wurtzite GaN (P63mc), Be on Ga's site next to Fe on Ga's site, charge -1, spin 5/2, about C1 symmetry, nucleus: Fe with 4 N at 1.95 to 1.99 Å, part of the defect and with the most spin by hybrid DFT (HSE06) (remark: transition-metal guests' couplings missed their lab check; the orbital term is left out, and may be large) -> isotropic hyperfine constant a of iron-57 -15.1 MHz, iron-57 axial hyperfine constant (A∥ − A_iso)/2 0.06 MHz
monoclinic gallium oxide, Fe incorporated on the Ga sublattice adjacent to interstitial H (Fe_Ga–Hᵢ), charge 0, spin 2, on the Ga site with 6 O at a mean 2.00 Å, about C1 symmetry, nucleus: Fe with 6 O at 1.99 to 2.30 Å, part of the defect and with the most spin by DD-PBE0 on HSE06 geometries (remark: transition-metal guests' couplings missed their lab check; the orbital term is left out, and may be large) -> isotropic hyperfine constant a of iron-57 -20.1 MHz, iron-57 axial hyperfine constant (A∥ − A_iso)/2 5.91 MHz
zinc-blende indium phosphide, Fe incorporated on the In sublattice (FeIn), charge -1, spin 2, about D2d symmetry, nucleus: Fe with 4 P at 2.43 Å, part of the defect and with the most spin by hybrid DFT (HSE06) (remark: transition-metal guests' couplings missed their lab check; the orbital term is left out, and may be large) -> isotropic hyperfine constant a of iron-57 -10.4 MHz, iron-57 axial hyperfine constant (A∥ − A_iso)/2 5.42 MHz